amorphous form of InGaZnO₄, Ga atom (bonded to 5 O; 3.89 Å from the defect) at an O vacancy holding two H (charge 0; as two H on metals; the missing O was bonded to 3 In and 1 Zn; nearest metals Zn at 1.9 Å, In at 2.2 Å, In at 2.2 Å, In at 2.3 Å and Zn at 3.0 Å) by LAK on r2SCAN geometries (remark: such values missed their lab check; a learned potential made the glass) => C_Q(⁷¹Ga) -9.2 MHz